Calculated properties

Calculations on 4H-SiC(11-20), originally bare, with an adsorbed HCl density of 0.9 nm⁻² (1.07 nm² slab cell) with r2SCAN+rVV10 (remark: from a provisional projection) yield a mean ICOHP of the intact back bonds to C before the modification (surface Si bonded to 1 Cl of the added atoms) of -8.46 eV and a mean ICOHP of the intact back bonds to C after the modification (surface Si bonded to 1 Cl of the added atoms) of -7.23 eV.